Task: estimate the SevenNet-l3i5 (machine-learned potential) result for the lanthanum titanium oxide La3TiO6 (P3m1).
Answer: cell volume per atom 15 Å³/atom

Q: What does DFT (LDA) give for the hafnium tungsten vanadium sulfide HfWV2S8 (P2/m)?
A: The ΔH_f is -1.0 eV per atom.

Q: What does SCAN give for ordered Al0.5In0.5N (Pm) (Pm-type order, 44% pairs of dissimilar atoms) (remark: doubtful: it includes the strain energy of another functional's geometry)?
A: The ΔH_f is -0.5 eV per atom.

Task: estimate the DFT-PBEsol result for the sodium tantalum niobium oxide Na2TaNbO6 (P4/mmm) (biaxial ε_∥ = -3%, (001) plane).
Answer: cell volume per atom 12 Å³/atom